We ran DFT (LDA) on a (11-20) slab of Ge3C (P3m1, no. 156) (7.1 Å thick film) and found that its calculated energy band gap is 0.00 eV.
We ran PET-OMat-S (machine-learned potential) on a (100) slab of FeLiP (P4/nmm, no. 129) (9.1 Å thick film) and found that its surface formation energy is 1.51 J/m².